Computed values

Fe<sub>4</sub>HfMg (space group F-43m), zirconium substitutional on hafnium (Zr<sub>Hf</sub>), on 1 of 4 sublattice sites; PBEsol; density of states within about 0.4 eV of the Fermi level: 0.856 states/eV per atom; spin polarisation near the Fermi level: 0.70 %; net spin moment of the cell: 22.65 μB; largest spin moment on one atom: 1.571 μB